compound	symmetry	theory	remark	ΔEf [eV per atom]
RbNaAg2Se2	C2/m	r2SCAN	-	-0.66
Sr2ZnPBi	Cmc21	r2SCAN	-	-0.95
SrMnSeO6	P312	TM	-	-1.76
W2MoS2Se2Te2	P3m1	r2SCAN	doubtful: it includes the strain energy of another functional's geometry	-0.56
BaGd2S3	C2/m	PET-OMat-S (machine-learned potential)	-	-2.05
Ni2Cu7	Immm	optPBE-vdW	doubtful: it includes the strain energy of another functional's geometry	0.03
BaPbSn2O6	Pmm2	PBEsol	-	-1.91
Ta2NbMoSe8	Pmm2	r2SCAN+rVV10	-	-0.89